Computed values

formula	space group	method	result
RhPt3Ga	Cmcm	r2SCAN	mean Bader charge on rhodium atoms 0.01 e; mean Bader charge on platinum atoms -0.31 e; mean Bader charge on gallium atoms 0.93 e
PbCd4Te5	Imm2	r2SCAN+rVV10	average volume per atom 37 A^3/atom
LiGeTaO5	P21/c	r2SCAN	hole mass 4° off the bc-plane normal 1.7 m_0; hole effective mass at 4° from the c axis 4.5 m_0; m_h* along b 15 m_0
AgHI	C2/m	r2SCAN shifted to the HSE06 gap with spin–orbit coupling	direct absorption onset at α = 1 μm⁻¹ 3.00 eV; calculated absorption edge offset above E_g 0.02 eV; direct absorption onset at α = 10 μm⁻¹ 4.05 eV; 589 nm absorption coefficient due to k-conserving transitions 0.00 per μm; theoretical maximum power conversion efficiency of a 0.5 μm thick solar cell from direct absorption 4.3 %
Ba3MgRhO6	R-3c	r2SCAN	∂E_g/∂p -9.5 meV/GPa; calculated volume deformation potential of the band gap a_V 1.02 eV; calculated direct-gap volume deformation potential a_V 0.50 eV; d(log moment)/d(log volume) 0.13; inverse volume compressibility 108 GPa
Mn3NpO6F2	C2/m	r2SCAN+U	valence band effective density of states N_v at room temperature 1.5e+20 per cm³; separation of the two highest valence bands in the VBM spin channel 0.39 eV; energy spacing ΔE between the α- and β-spin valence-band tops 1.70 eV
FeUI6	C2/m	r2SCAN+U+rVV10	hole effective mass at 2° from the c axis 5.7 m_0; m_h* along b 24 m_0
K3Ti(O2)2F3	Cmcm	r2SCAN	electron DOS mass m_de 7.9 m_0; N_C (300 K) 5.5e+20 per cm³; energy separation to the next conduction band 0.00 eV; hole effective mass 12 m_0; density of states effective mass of holes 11 m_0; valence band effective density of states N_v at room temperature 8.6e+20 per cm³